Relaxed structures from a DFT study of Os on Pt's site in free-standing monolayer 1T-PtS2

They can include metastable forms and reference structures, such as a clean host or a free molecule. Learned potentials proposed many of the starting structures, and made any amorphous part.

A slab (OsPt24S50, charge +2), relaxed in r2SCAN+rVV10:
75
Lattice="17.6178 0 0 -8.8089 15.2574 0 0 0 18" pbc="T T F"
S 15.743 1.084 7.545
S 5.259 1.011 7.943
S 12.364 0.985 7.91
S 0.041 4.069 7.901
S 7.047 4.058 7.94
S 10.588 4.059 7.927
S 14.137 4.059 7.91
S -1.753 7.125 7.94
S 5.28 7.123 7.944
S 8.818 7.126 7.94
S -3.532 10.184 7.941
S 10.563 10.197 7.944
S -5.331 13.249 7.902
S -1.776 13.225 7.94
S 1.763 13.214 7.939
S 5.307 13.187 7.901
S 1.637 1.038 7.962
S 8.815 0.993 7.954
S 3.504 4.064 7.954
S 1.748 7.126 7.963
S 12.356 7.128 7.955
S -0.01 10.178 7.956
S 3.512 10.181 7.963
S 7.041 10.191 7.955
S 8.728 13.321 7.965
Os 17.246 0.214 8.95
Pt 3.451 0.023 9.149
Pt -1.711 2.976 9.101
Pt 12.358 3.037 9.149
Pt 10.515 12.257 9.149
Pt 5.378 15.252 9.1
Pt 7.029 0.002 9.187
Pt 8.817 3.046 9.178
Pt 1.757 3.051 9.213
Pt 5.281 3.05 9.187
Pt -3.508 6.084 9.177
Pt 0.002 6.094 9.191
Pt 3.525 6.106 9.193
Pt 7.052 6.1 9.18
Pt 10.58 6.1 9.178
Pt -5.295 9.17 9.188
Pt -1.773 9.161 9.19
Pt 1.755 9.159 9.202
Pt 5.283 9.151 9.193
Pt 8.808 9.159 9.188
Pt -3.558 12.226 9.167
Pt -0.011 12.214 9.19
Pt 3.533 12.21 9.19
Pt 7.046 12.21 9.214
Pt 1.787 15.254 9.176
S -7.222 14.342 10.336
S 3.516 2.03 10.44
S 7.048 2.042 10.426
S 10.604 2.042 10.409
S 14.144 2.006 10.382
S -1.749 4.988 10.379
S 1.769 5.087 10.449
S 5.292 5.085 10.428
S 8.817 5.081 10.415
S 12.343 5.053 10.41
S -3.535 8.121 10.424
S -0.013 8.127 10.437
S 3.527 8.135 10.439
S 7.051 8.132 10.429
S 10.565 8.133 10.427
S -5.344 11.233 10.396
S -1.794 11.208 10.422
S 1.765 11.206 10.437
S 5.288 11.181 10.449
S 8.809 11.197 10.442
S -3.591 14.27 10.396
S 0.009 14.26 10.423
S 3.616 14.279 10.378
S 0.011 1.991 10.454
S 7.091 14.253 10.455

A slab (OsPt24S50, charge +2, net moment 2 μB), relaxed in r2SCAN+rVV10:
75
Lattice="17.6178 0 0 -8.8089 15.2574 0 0 0 18" pbc="T T F"
S 8.73 13.194 7.583
S 1.777 0.954 7.742
S 0.014 4.038 7.746
S 3.522 4.054 7.745
S 7.059 4.068 7.741
S 8.82 7.137 7.741
S 7.022 10.156 7.716
S 5.256 13.213 7.726
S 15.956 0.929 7.807
S 5.281 1.005 7.765
S 8.823 1.005 7.755
S 12.372 0.999 7.762
S 14.132 4.047 7.763
S 10.6 4.071 7.751
S -1.755 7.115 7.76
S 1.754 7.108 7.76
S 5.27 7.115 7.756
S 12.346 7.152 7.766
S -3.531 10.198 7.763
S -0.008 10.164 7.774
S 3.504 10.161 7.76
S 10.557 10.268 7.772
S -1.774 13.211 7.777
S 1.761 13.205 7.767
S -5.292 13.271 7.762
Pt 7.02 12.187 8.945
Pt 7.056 0.003 9.006
Pt -1.729 2.996 8.997
Pt 1.775 3.017 8.986
Pt 12.354 3.041 8.997
Pt 5.302 3.053 8.987
Pt 8.828 3.053 8.986
Pt -3.517 6.093 8.999
Pt -0.001 6.08 9
Pt 3.518 6.083 8.999
Pt 7.055 6.105 8.983
Pt 10.581 6.112 8.992
Pt 1.751 9.139 9.013
Pt 5.279 9.148 8.992
Pt -5.307 9.194 8.999
Pt -1.774 9.151 9.006
Pt 8.804 9.175 8.975
Pt -3.538 12.222 9.023
Pt -0.005 12.201 9.015
Pt 3.515 12.193 9.011
Pt -7.117 12.327 8.999
Os -8.657 15.001 9
Pt 5.312 15.229 9.009
Pt 1.784 15.253 8.999
Pt 3.553 0.014 9.052
S 0.028 1.903 10.186
S 7.066 2.046 10.238
S 10.587 2.035 10.238
S -1.761 5.043 10.233
S 1.759 5.044 10.235
S 5.302 5.078 10.231
S 8.821 5.089 10.224
S 12.335 5.077 10.238
S -3.557 8.142 10.232
S -0.016 8.114 10.248
S 3.528 8.12 10.244
S 7.065 8.142 10.221
S 10.552 8.157 10.235
S -5.362 11.249 10.226
S 5.299 11.186 10.233
S 8.77 11.219 10.236
S 0.014 14.252 10.241
S 14.117 2.006 10.25
S 3.547 2.055 10.27
S -1.781 11.189 10.257
S 1.757 11.18 10.257
S 3.54 14.235 10.251
S 7.097 14.195 10.253
S -3.498 14.255 10.281
S -6.981 14.293 10.417

A slab (OsPt24S50, net moment 2 μB), relaxed in r2SCAN+rVV10:
75
Lattice="17.6178 0 0 -8.8089 15.2574 0 0 0 18" pbc="T T F"
S 15.86 1.011 7.725
S 1.759 1.036 7.762
S 5.281 1.015 7.76
S 8.809 1.013 7.76
S 12.336 1.014 7.753
S 0.006 4.073 7.76
S 3.533 4.08 7.752
S 7.052 4.066 7.754
S 10.575 4.067 7.755
S 14.102 4.065 7.755
S -1.76 7.121 7.76
S 1.761 7.123 7.765
S 5.288 7.118 7.754
S 8.814 7.118 7.755
S 12.337 7.123 7.761
S -3.526 10.177 7.762
S -0.003 10.173 7.764
S 3.52 10.17 7.764
S 7.042 10.156 7.751
S 10.569 10.18 7.761
S -5.292 13.228 7.765
S -1.767 13.222 7.762
S 1.761 13.221 7.761
S 5.281 13.215 7.758
S 8.786 13.217 7.753
Pt 3.519 0.002 9.009
Pt 7.042 0.001 9.005
Pt 10.576 -0.001 9.003
Os 17.614 0 8.996
Pt -1.755 3.044 8.998
Pt 8.812 3.05 9.001
Pt 12.338 3.048 8.997
Pt 1.769 3.064 9.005
Pt 5.287 3.053 8.999
Pt -3.519 6.097 9.003
Pt 0.001 6.104 9.009
Pt 3.526 6.107 9.005
Pt 7.05 6.101 8.999
Pt 10.574 6.102 9.002
Pt 5.283 9.149 9.004
Pt -5.29 9.16 9.005
Pt -1.765 9.155 9.007
Pt 1.759 9.155 9.01
Pt 8.808 9.153 8.999
Pt -3.528 12.209 9.01
Pt -0.003 12.207 9.007
Pt 3.522 12.203 9.009
Pt 7.04 12.192 9.002
Pt 10.564 12.213 9.008
Pt 5.291 15.254 8.996
S 3.528 2.041 10.249
S 7.049 2.036 10.248
S 10.577 2.034 10.246
S 14.102 2.028 10.24
S -1.76 5.076 10.247
S 5.289 5.086 10.244
S 8.813 5.084 10.245
S 12.336 5.08 10.246
S -3.528 8.134 10.248
S 7.049 8.134 10.244
S 10.569 8.136 10.248
S 8.804 11.184 10.247
S 0.001 14.244 10.249
S 3.53 14.242 10.247
S 7.051 14.221 10.245
S 0.021 2.037 10.252
S 1.767 5.1 10.258
S -0.005 8.138 10.254
S 3.521 8.138 10.255
S -5.293 11.194 10.252
S -1.766 11.19 10.253
S 1.758 11.19 10.254
S 5.276 11.177 10.257
S -7.055 14.249 10.275
S -3.527 14.243 10.254

A slab (OsPt24S50, charge +1, net moment 3 μB), relaxed in r2SCAN+rVV10:
75
Lattice="17.6178 0 0 -8.8089 15.2574 0 0 0 18" pbc="T T F"
S 1.746 1.007 7.734
S 15.87 1.007 7.732
S 3.512 4.064 7.749
S 7.044 4.066 7.74
S 10.573 4.066 7.741
S 14.105 4.065 7.749
S 8.809 7.123 7.74
S 7.044 10.184 7.75
S 10.573 10.183 7.749
S 8.808 13.233 7.723
S 5.275 1.008 7.75
S 8.809 1.005 7.755
S 12.342 1.008 7.751
S 0 4.07 7.757
S -1.755 7.121 7.766
S 1.754 7.121 7.765
S 5.275 7.126 7.755
S 12.342 7.126 7.755
S -3.519 10.177 7.766
S 0 10.171 7.774
S 3.519 10.178 7.766
S -5.284 13.221 7.758
S -1.765 13.215 7.766
S 1.765 13.215 7.766
S 5.283 13.221 7.758
Pt 3.522 -0.001 9.001
Pt 7.039 -0.001 9
Pt 10.578 -0.001 9.001
Pt 14.095 -0.001 9.002
Pt -1.762 3.05 8.999
Pt 1.761 3.049 8.999
Pt 8.809 3.05 8.986
Pt 5.284 3.05 8.985
Pt 12.333 3.05 8.985
Pt -3.52 6.096 9
Pt 0 6.101 9.014
Pt 3.519 6.096 9
Pt 7.046 6.103 8.986
Pt 10.571 6.103 8.986
Pt -5.29 9.161 9
Pt -1.763 9.153 9.014
Pt 1.762 9.153 9.014
Pt 5.289 9.161 9
Pt 8.809 9.155 8.985
Pt -7.048 12.207 8.999
Pt -3.525 12.206 9.016
Pt 0 12.206 9.014
Pt 3.524 12.206 9.016
Pt 7.048 12.207 9
Os 8.806 15.245 9.001
S 3.525 2.035 10.242
S 7.044 2.041 10.235
S 10.573 2.041 10.235
S 14.092 2.035 10.243
S -1.764 5.072 10.25
S 1.764 5.073 10.25
S 5.29 5.079 10.234
S 8.808 5.085 10.226
S 12.327 5.079 10.234
S -3.534 8.131 10.246
S 3.534 8.131 10.245
S 7.055 8.136 10.234
S 10.562 8.136 10.234
S 8.809 11.186 10.243
S 0 14.251 10.245
S -0.001 2.015 10.264
S 0 8.133 10.26
S -5.299 11.192 10.25
S -1.765 11.19 10.26
S 1.764 11.19 10.26
S 5.298 11.192 10.251
S -7.059 14.246 10.274
S -3.533 14.248 10.251
S 3.532 14.248 10.252
S 7.057 14.245 10.277

A slab (OsPt24S50, charge +1, net moment 1 μB), relaxed in r2SCAN+rVV10:
75
Lattice="17.6178 0 0 -8.8089 15.2574 0 0 0 18" pbc="T T F"
S 15.843 1.141 7.593
S 12.418 0.986 7.843
S 0.014 4.108 7.812
S 10.581 4.053 7.835
S 14.091 4.107 7.799
S -1.765 7.147 7.845
S 5.277 7.105 7.847
S 8.805 7.105 7.841
S 12.331 7.138 7.847
S -3.537 10.187 7.844
S 10.553 10.178 7.846
S -5.33 13.235 7.823
S -1.769 13.228 7.841
S 1.787 13.22 7.842
S 5.332 13.187 7.836
S 8.711 13.225 7.848
S 1.649 1.004 7.886
S 5.262 1.004 7.852
S 8.834 0.993 7.859
S 7.044 4.043 7.85
S 3.506 4.058 7.851
S 1.753 7.135 7.859
S 7.031 10.148 7.854
S -0.004 10.186 7.854
S 3.52 10.178 7.868
Os 17.31 0.073 8.956
Pt -1.759 3.088 9.017
Pt 5.436 15.254 9.046
Pt 3.456 0.008 9.069
Pt 7.039 0.001 9.089
Pt 10.623 -0.001 9.083
Pt 1.729 3.048 9.094
Pt 5.27 3.04 9.095
Pt 8.818 3.037 9.089
Pt 12.359 3.046 9.061
Pt -3.526 6.118 9.08
Pt -0.005 6.122 9.093
Pt 3.513 6.096 9.094
Pt 7.043 6.083 9.088
Pt 10.572 6.094 9.081
Pt 5.275 9.129 9.102
Pt 8.802 9.135 9.091
Pt -1.772 9.176 9.094
Pt 1.756 9.165 9.104
Pt 12.317 9.172 9.091
Pt -3.55 12.226 9.075
Pt 0.003 12.221 9.087
Pt 3.547 12.208 9.1
Pt 7.04 12.154 9.134
Pt 10.524 12.227 9.072
S -7.194 14.306 10.248
S -0.053 2.043 10.335
S 3.49 2.029 10.333
S 7.045 2.033 10.335
S 10.609 2.035 10.324
S 14.152 2.042 10.297
S -1.768 5.076 10.313
S 1.75 5.086 10.337
S 5.276 5.074 10.335
S 8.813 5.071 10.326
S 12.337 5.068 10.313
S -3.536 8.149 10.334
S 3.512 8.125 10.347
S 7.042 8.111 10.337
S 10.565 8.126 10.331
S -0.013 8.152 10.344
S -5.323 11.223 10.315
S -1.778 11.221 10.326
S 1.769 11.212 10.34
S -3.567 14.263 10.311
S 0.028 14.263 10.32
S 3.639 14.278 10.292
S 5.268 11.148 10.374
S 8.814 11.158 10.354
S 7.107 14.159 10.407

A slab (OsPt24S50, charge +1, net moment 3 μB), relaxed in HSE06:
75
Lattice="17.6268 0 0 -8.8134 15.2653 0 0 0 18" pbc="T T F"
S 1.75 1.01 7.747
S 15.877 1.01 7.747
S 8.813 13.236 7.734
S 5.275 1.007 7.775
S 8.813 1.004 7.78
S 12.351 1.006 7.775
S 0 4.076 7.783
S 3.511 4.067 7.774
S 7.047 4.068 7.762
S 10.58 4.069 7.762
S 14.116 4.067 7.774
S -1.754 7.127 7.796
S 1.754 7.127 7.796
S 5.276 7.132 7.78
S 8.813 7.128 7.762
S 12.351 7.131 7.78
S -3.519 10.183 7.796
S 0 10.177 7.807
S 3.519 10.183 7.796
S 7.047 10.192 7.774
S 10.58 10.192 7.774
S -5.284 13.228 7.784
S -1.765 13.221 7.796
S 1.765 13.221 7.797
S 5.284 13.228 7.784
Pt 3.523 0 9.006
Pt 7.044 0 9.006
Pt 10.583 0 9.006
Pt 14.104 0 9.006
Pt -1.762 3.051 9.003
Pt 1.761 3.051 9.003
Pt 5.287 3.053 8.989
Pt 8.813 3.052 8.988
Pt 12.34 3.052 8.988
Pt -3.522 6.101 9.006
Pt 0 6.105 9.022
Pt 3.522 6.101 9.006
Pt 7.05 6.106 8.988
Pt 10.577 6.106 8.988
Pt -5.292 9.165 9.006
Pt -1.763 9.159 9.025
Pt 1.763 9.159 9.025
Pt 5.291 9.165 9.007
Pt 8.813 9.16 8.988
Pt -7.052 12.214 9.003
Pt -3.527 12.213 9.024
Pt 0 12.213 9.025
Pt 3.527 12.213 9.024
Pt 7.051 12.214 9.004
Os 8.813 15.248 8.991
S 3.528 2.038 10.226
S 7.048 2.044 10.216
S 10.579 2.044 10.216
S 14.099 2.037 10.226
S -1.766 5.071 10.235
S 1.766 5.071 10.235
S 5.294 5.082 10.216
S 8.813 5.088 10.206
S 12.332 5.082 10.216
S -3.538 8.135 10.233
S 3.537 8.135 10.233
S 7.06 8.139 10.216
S 10.567 8.139 10.216
S -5.306 11.201 10.236
S 5.306 11.201 10.236
S 8.814 11.191 10.226
S -3.538 14.259 10.237
S 0 14.262 10.233
S 3.538 14.259 10.237
S 0 2.014 10.252
S 0 8.137 10.25
S -1.767 11.197 10.251
S 1.767 11.197 10.251
S -7.063 14.254 10.266
S 7.063 14.254 10.266

A slab (OsPt24S50, net moment 2 μB), relaxed in HSE06:
75
Lattice="17.6268 0 0 -8.8134 15.2653 0 0 0 18" pbc="T T F"
S 15.863 1.013 7.741
S 1.764 1.039 7.778
S 5.283 1.015 7.778
S 8.813 1.014 7.778
S 12.343 1.013 7.772
S 0.006 4.076 7.78
S 3.534 4.081 7.771
S 7.055 4.069 7.772
S 10.581 4.07 7.773
S 14.111 4.066 7.774
S -1.761 7.125 7.78
S 1.761 7.127 7.785
S 5.29 7.122 7.773
S 8.818 7.123 7.773
S 12.344 7.128 7.78
S -3.528 10.182 7.782
S -0.004 10.178 7.785
S 3.521 10.176 7.785
S 7.045 10.163 7.771
S 10.574 10.188 7.78
S -5.294 13.235 7.786
S -1.768 13.229 7.783
S 1.761 13.227 7.781
S 5.283 13.221 7.778
S 8.789 13.219 7.767
Pt 3.522 0.003 9.009
Pt 7.047 0.001 9.003
Pt 10.581 -0.001 9.001
Os 17.623 0 8.996
Pt -1.755 3.046 8.996
Pt 12.344 3.05 8.995
Pt 1.771 3.066 9.003
Pt 5.291 3.055 8.997
Pt 8.817 3.052 8.998
Pt -3.521 6.101 9.002
Pt 0.001 6.108 9.008
Pt 3.528 6.11 9.003
Pt 7.054 6.105 8.996
Pt 10.58 6.105 8.999
Pt -5.292 9.165 9.004
Pt -1.766 9.16 9.006
Pt 1.76 9.16 9.01
Pt 5.285 9.155 9.003
Pt 8.812 9.158 8.998
Pt -3.53 12.215 9.009
Pt -0.003 12.214 9.007
Pt 3.523 12.21 9.009
Pt 7.042 12.198 9.002
Pt 10.568 12.22 9.007
Pt 5.292 15.262 8.995
S 0.023 2.046 10.237
S 3.53 2.043 10.226
S 7.053 2.038 10.224
S 10.582 2.036 10.222
S 14.108 2.03 10.218
S -1.761 5.077 10.225
S 1.768 5.102 10.235
S 5.293 5.089 10.221
S 8.817 5.087 10.221
S 12.342 5.082 10.223
S -3.53 8.139 10.226
S -0.005 8.143 10.233
S 3.523 8.142 10.233
S 7.053 8.138 10.222
S 10.575 8.141 10.225
S -5.298 11.201 10.23
S -1.767 11.196 10.232
S 1.758 11.197 10.234
S 5.279 11.184 10.235
S 8.808 11.19 10.225
S 7.049 14.225 10.229
S -3.529 14.252 10.232
S 0.001 14.252 10.227
S 3.532 14.25 10.226
S -7.053 14.256 10.259

A slab (OsPt24S50, charge +2, net moment 2 μB), relaxed in HSE06:
75
Lattice="17.6268 0 0 -8.8134 15.2653 0 0 0 18" pbc="T T F"
S 5.261 0.994 7.726
S 8.833 0.988 7.724
S 12.372 0.996 7.745
S 15.87 1.007 7.71
S 0.001 4.063 7.745
S 3.492 4.058 7.726
S 10.602 4.06 7.705
S 14.12 4.058 7.73
S -1.754 7.123 7.732
S 1.751 7.129 7.735
S 12.357 7.134 7.717
S 5.273 7.154 7.725
S 8.817 7.15 7.706
S -3.522 10.184 7.733
S 0.004 10.179 7.745
S 7.049 10.215 7.746
S 10.575 10.198 7.731
S -5.293 13.234 7.745
S -1.764 13.216 7.735
S 8.808 13.24 7.713
S 1.724 0.994 7.752
S 7.044 4.067 7.789
S 3.528 10.193 7.759
S 1.779 13.223 7.759
S 5.293 13.232 7.771
Pt 5.267 3.041 8.933
Pt 8.833 3.038 8.919
Pt 12.353 3.049 8.948
Pt -3.517 6.102 8.948
Pt 3.511 6.109 8.945
Pt 7.048 6.13 8.92
Pt 10.591 6.114 8.92
Pt -5.287 9.168 8.949
Pt 8.817 9.173 8.949
Pt -1.766 15.251 8.944
Pt 14.11 -0.001 8.995
Pt 1.751 3.046 8.975
Pt -1.76 3.051 8.968
Pt -0.001 6.106 8.966
Pt -1.762 9.159 8.96
Pt 1.762 9.161 8.969
Pt 5.29 9.177 8.969
Pt -7.051 12.215 8.969
Pt -3.526 12.211 8.967
Pt 0.002 12.21 8.968
Pt 3.528 12.213 8.998
Pt 7.055 12.218 8.997
Os 8.754 15.233 8.995
Pt -5.299 15.258 8.976
Pt 1.78 15.257 8.968
S 7.053 2.03 10.143
S 5.284 5.092 10.145
S 8.824 5.094 10.119
S -0.001 2.019 10.229
S 3.531 2.038 10.19
S 10.579 2.045 10.17
S 14.1 2.046 10.203
S -1.765 5.08 10.184
S 1.767 5.085 10.187
S 12.334 5.089 10.161
S -3.532 8.137 10.172
S -0.002 8.139 10.188
S 3.532 8.135 10.182
S 7.061 8.139 10.171
S 10.575 8.136 10.162
S -5.296 11.196 10.185
S -1.765 11.193 10.188
S 1.758 11.192 10.203
S 5.303 11.196 10.217
S 8.823 11.187 10.204
S -7.065 14.255 10.228
S -3.525 14.252 10.187
S -0.002 14.256 10.182
S 3.535 14.26 10.216
S 7.05 14.246 10.295

A slab (OsPt24S50, charge -1, net moment 1 μB), relaxed in r2SCAN+rVV10:
75
Lattice="17.6178 0 0 -8.8089 15.2574 0 0 0 18" pbc="T T F"
S -1.766 7.118 7.747
S 1.767 7.118 7.747
S -3.528 10.169 7.747
S 0 10.172 7.741
S 3.529 10.169 7.748
S -1.761 13.229 7.747
S 1.762 13.229 7.747
S 1.773 1.024 7.771
S 5.302 1.028 7.752
S 8.809 1.027 7.755
S 12.317 1.028 7.752
S 15.846 1.023 7.772
S 0 4.071 7.755
S 3.542 4.077 7.752
S 7.052 4.072 7.764
S 10.566 4.071 7.764
S 14.077 4.077 7.752
S 5.294 7.116 7.755
S 8.809 7.115 7.764
S 12.325 7.116 7.755
S 7.049 10.152 7.753
S 10.569 10.152 7.752
S -5.283 13.222 7.755
S 5.284 13.222 7.756
S 8.809 13.21 7.772
Os 0 0 8.988
Pt 3.529 0 8.999
Pt 7.05 0 9
Pt 10.568 0 9
Pt 14.09 0 8.999
Pt -1.764 3.056 8.999
Pt 1.765 3.056 8.999
Pt 5.287 3.052 9.005
Pt 8.809 3.052 9.01
Pt 12.331 3.052 9.005
Pt -3.525 6.106 9
Pt 0 6.105 8.994
Pt 3.525 6.106 9
Pt 7.048 6.103 9.01
Pt 10.571 6.103 9.01
Pt -5.283 9.152 9
Pt -1.761 9.155 8.99
Pt 1.762 9.155 8.99
Pt 5.284 9.152 9.001
Pt 8.809 9.153 9.006
Pt -7.044 12.201 8.999
Pt -3.521 12.205 8.994
Pt 0 12.206 8.99
Pt 3.522 12.205 8.995
Pt 7.045 12.201 9
S 0 2.044 10.224
S 3.525 2.035 10.243
S 14.093 2.035 10.244
S -1.759 5.106 10.248
S 1.76 5.106 10.248
S -3.515 8.142 10.245
S 0 8.143 10.236
S 3.516 8.142 10.246
S -5.266 11.181 10.248
S -1.757 11.186 10.236
S 1.757 11.186 10.236
S 5.267 11.181 10.249
S 8.809 11.187 10.244
S -7.039 14.236 10.224
S -3.507 14.229 10.248
S 0 14.231 10.245
S 3.508 14.229 10.248
S 7.04 14.236 10.224
S 7.048 2.029 10.252
S 10.571 2.029 10.253
S 5.281 5.089 10.253
S 8.809 5.086 10.259
S 12.338 5.089 10.253
S 7.043 8.14 10.253
S 10.576 8.14 10.253

A slab (OsPt24S50, charge -1, net moment 1 μB), relaxed in HSE06:
75
Lattice="17.6268 0 0 -8.8134 15.2653 0 0 0 18" pbc="T T F"
S 1.78 1.028 7.792
S 5.305 1.03 7.773
S 8.814 1.028 7.776
S 12.322 1.03 7.773
S 15.847 1.028 7.792
S 0 4.071 7.778
S 3.544 4.079 7.773
S 7.056 4.074 7.787
S 10.571 4.074 7.787
S 14.082 4.08 7.773
S -1.768 7.121 7.766
S 1.769 7.121 7.766
S 5.298 7.118 7.776
S 8.813 7.117 7.787
S 12.329 7.118 7.776
S -3.531 10.173 7.766
S 0 10.177 7.758
S 3.531 10.173 7.766
S 7.053 10.156 7.773
S 10.574 10.156 7.773
S -5.288 13.23 7.778
S -1.762 13.236 7.766
S 1.762 13.236 7.766
S 5.288 13.23 7.777
S 8.814 13.21 7.792
Os 0 0 8.999
Pt 3.532 0 9
Pt 7.054 0 9
Pt 10.573 0 9
Pt 14.096 0 9
Pt -1.766 3.059 9
Pt 1.766 3.059 9
Pt 5.29 3.054 9.008
Pt 8.813 3.053 9.013
Pt 12.337 3.054 9.007
Pt -3.527 6.109 9
Pt 0 6.108 8.993
Pt 3.527 6.109 9
Pt 7.051 6.106 9.013
Pt 10.576 6.106 9.013
Pt -5.286 9.156 9
Pt -1.762 9.159 8.987
Pt 1.762 9.159 8.987
Pt 5.287 9.156 9
Pt 8.813 9.157 9.007
Pt -7.047 12.206 9
Pt -3.523 12.211 8.993
Pt 0 12.212 8.987
Pt 3.524 12.211 8.993
Pt 7.048 12.207 9
S 3.525 2.035 10.223
S 7.051 2.029 10.234
S 10.576 2.029 10.234
S 14.101 2.035 10.223
S 0 2.055 10.208
S -1.761 5.11 10.227
S 1.761 5.109 10.227
S 5.283 5.092 10.234
S 8.813 5.088 10.242
S 12.344 5.092 10.234
S -3.516 8.147 10.224
S 0 8.148 10.213
S 3.516 8.147 10.224
S 7.045 8.144 10.234
S 10.582 8.144 10.234
S -5.269 11.186 10.227
S -1.757 11.191 10.213
S 1.758 11.191 10.213
S 5.269 11.186 10.227
S 8.814 11.194 10.223
S -7.034 14.238 10.209
S -3.508 14.235 10.227
S 0 14.237 10.224
S 3.509 14.235 10.227
S 7.035 14.238 10.208

A slab (OsPt24S50, charge -2), relaxed in r2SCAN+rVV10:
75
Lattice="17.6178 0 0 -8.8089 15.2574 0 0 0 18" pbc="T T F"
S -1.772 7.114 7.739
S 1.771 7.114 7.739
S -3.533 10.166 7.738
S 0 10.171 7.727
S 3.533 10.166 7.739
S -1.762 13.234 7.738
S 1.761 13.234 7.738
S 1.768 1.021 7.784
S 5.311 1.037 7.753
S 8.809 1.036 7.756
S 12.306 1.037 7.753
S 15.85 1.021 7.784
S 0 4.069 7.753
S 3.553 4.081 7.754
S 7.057 4.075 7.772
S 10.561 4.075 7.772
S 14.064 4.081 7.753
S 5.3 7.111 7.756
S 8.808 7.109 7.772
S 12.317 7.111 7.756
S 7.051 10.14 7.752
S 10.566 10.14 7.752
S -5.285 13.224 7.751
S 5.285 13.224 7.751
S 8.809 13.218 7.784
Os 0.001 0.001 8.991
Pt 3.532 0.001 8.999
Pt 7.053 0 9
Pt 10.565 0 9
Pt 14.087 0.001 8.999
Pt -1.766 3.058 9
Pt 1.766 3.058 9.001
Pt 5.285 3.051 9.014
Pt 8.809 3.052 9.02
Pt 12.333 3.051 9.014
Pt -3.527 6.108 9.001
Pt 0 6.103 8.987
Pt 3.526 6.108 9.001
Pt 7.047 6.103 9.02
Pt 10.57 6.103 9.02
Pt -5.283 9.15 9
Pt 5.282 9.15 9
Pt -1.762 9.155 8.979
Pt 1.761 9.155 8.98
Pt 8.808 9.156 9.013
Pt -7.044 12.2 8.999
Pt -3.524 12.206 8.986
Pt 0 12.205 8.979
Pt 3.524 12.206 8.986
Pt 7.044 12.2 8.999
S 0 2.037 10.212
S 3.524 2.034 10.249
S 14.094 2.034 10.249
S -3.509 8.147 10.244
S 0 8.149 10.228
S 3.508 8.147 10.244
S -5.253 11.176 10.248
S -1.752 11.183 10.227
S 1.752 11.183 10.227
S 5.253 11.176 10.248
S 8.809 11.19 10.248
S -7.043 14.239 10.212
S -3.495 14.219 10.249
S 0 14.222 10.244
S 3.496 14.219 10.249
S 7.044 14.239 10.212
S 7.047 2.024 10.261
S 10.57 2.023 10.261
S -1.757 5.121 10.25
S 1.757 5.121 10.25
S 5.276 5.092 10.261
S 8.809 5.086 10.273
S 12.341 5.091 10.261
S 7.037 8.143 10.261
S 10.58 8.143 10.261

A slab (OsPt24S50, charge -2), relaxed in HSE06:
75
Lattice="17.6268 0 0 -8.8134 15.2653 0 0 0 18" pbc="T T F"
S 0 10.177 7.73
S 1.772 1.023 7.811
S 5.316 1.042 7.777
S 8.813 1.042 7.781
S 12.31 1.043 7.775
S 15.856 1.023 7.809
S 0.001 4.065 7.776
S 3.56 4.082 7.778
S 7.062 4.078 7.808
S 10.565 4.078 7.807
S 14.067 4.083 7.776
S -1.775 7.115 7.751
S 1.776 7.115 7.751
S 5.309 7.112 7.781
S 8.814 7.111 7.808
S 12.318 7.112 7.781
S 7.058 10.141 7.777
S 10.569 10.141 7.777
S -3.539 10.17 7.751
S 3.54 10.17 7.751
S -5.293 13.233 7.775
S -1.764 13.246 7.751
S 1.764 13.246 7.75
S 5.294 13.233 7.774
S 8.814 13.221 7.81
Os 0.001 0 9
Pt 3.533 0 9.003
Pt 7.056 0 9
Pt 10.571 0 9
Pt 14.094 0 9.001
Pt -1.766 3.059 9.002
Pt 1.767 3.059 9.003
Pt 5.288 3.053 9.024
Pt 8.814 3.054 9.035
Pt 12.339 3.053 9.022
Pt -3.528 6.111 9
Pt 0 6.107 8.979
Pt 3.528 6.111 9.001
Pt 7.052 6.106 9.035
Pt 10.576 6.106 9.035
Pt -5.285 9.154 9
Pt -1.762 9.16 8.965
Pt 1.762 9.16 8.965
Pt 5.285 9.155 9.001
Pt 8.814 9.159 9.024
Pt -7.047 12.206 9.002
Pt -3.525 12.212 8.978
Pt 0 12.212 8.965
Pt 3.525 12.212 8.978
Pt 7.048 12.206 9.002
S 0 2.049 10.197
S 3.521 2.033 10.23
S 7.051 2.02 10.25
S 10.577 2.02 10.249
S 14.106 2.032 10.227
S -1.756 5.127 10.226
S 1.756 5.129 10.228
S 12.353 5.095 10.25
S -3.504 8.153 10.219
S 0 8.156 10.193
S 3.505 8.154 10.219
S -5.25 11.181 10.227
S -1.75 11.188 10.192
S 1.751 11.188 10.192
S 5.25 11.181 10.227
S 8.814 11.2 10.229
S -7.04 14.242 10.196
S -3.494 14.222 10.227
S 0 14.224 10.219
S 3.495 14.223 10.225
S 7.039 14.242 10.196
S 5.275 5.096 10.25
S 8.814 5.088 10.27
S 7.038 8.15 10.25
S 10.59 8.15 10.25
